{"formula": "Sb2Ir2O7", "sg": "Fd-3m", "xc": "DFT (PBEsol)", "volume per atom [A^3/atom]": 11.9}
{"formula": "ordered In0.875Ga0.125P0.25As0.75", "sg": "Pmm2", "case": "(001)-plane biaxial strain: +1%", "xc": "r2SCAN meta-GGA", "theoretical direct gap E_g,dir [eV]": 0.235}
{"formula": "CrCo2Se4", "sg": "C2/m", "xc": "r2SCAN meta-GGA", "net magnetization [μ_B/atom]": 0.57}
{"formula": "Ga4Al3N7", "sg": "R3m", "xc": "HSE06 hybrid DFT", "volume per atom [A^3/atom]": 8.8}
{"formula": "Ba2PbTe3", "sg": "P-3m1", "case": "(0001)-plane biaxial strain: -2%", "xc": "TPSS", "hole effective mass (harmonic mean over directions) [m0]": 0.679}
{"formula": "Mo3Pt3Co2", "sg": "Pmm2", "xc": "DFT (PBEsol)", "a [Å]": 2.689, "lattice parameter b [Å]": 4.432, "lattice constant c [Å]": 9.399, "ρ [g/cm3]": 14.69, "⟨d_NN⟩ [Å]": 2.608, "smallest first-neighbour distance of molybdenum [Å]": 2.509}
{"formula": "Hf15Co", "sg": "Cmmm", "xc": "DFT (PBEsol)", "E_f [eV per atom]": 0.09}
{"formula": "VFeCoGa", "sg": "F-43m", "xc": "r2SCAN meta-GGA", "remark": "doubtful", "net magnetization [μ_B/atom]": 0.27}